DFT results

r2SCAN molecular dynamics predicts that a recoiling Mo atom in MoS2 (2H structure, 6-fold S coordination, 150 atoms per simulation cell, 0 K, r2SCAN+rVV10 lattice, initial velocity ≈3° from [-1010] and 38° from one of the atom's outgoing bond vectors, along a line missing the S 1.9 Å ahead by 1.5 Å) (remark: not checked against measurements) has a threshold displacement energy (for any lasting damage) of 41.0 eV. r2SCAN molecular dynamics gives a recoiling F atom in AlF3 (α-AlF3, recoil atom with 2 Al neighbours, 176 atoms, 0 K, launched along [-0.58 -0.37 0.94 1] at 82° to the nearest bonded neighbour, passing 0.9 Å from the F atom 2.8 Å along the track) (remark: not checked against measurements) a threshold displacement energy (for any lasting damage) of 18.0 eV and a threshold displacement energy (for a Frenkel pair, not necessarily of the struck atom) of 18.0 eV.